## SiC (carborundum) in P6_3mc, hexagonal, Ti_Si at the Si core of the basal-plane 90° Shockley partial dislocation, 4H polytype, Burgers vector 1/3⟨1-100⟩, line along ⟨11-20⟩, glide plane (0001), core structure: glide set, with the double-period reconstruction, one defect per 12.3 Å of line
r2SCAN results
remark: not checked against measurements
charge transition level ε(0/-1) at the dislocation core, relative to the bulk VBM: 2.16 eV